## Nb2W4PtAl (space group Pm)
vdW-DF results
remark: doubtful: it includes the strain energy of another functional's geometry
energy of mixing from W6PtAl and Nb6PtAl in the Pm-3 structure: 19.05 meV/atom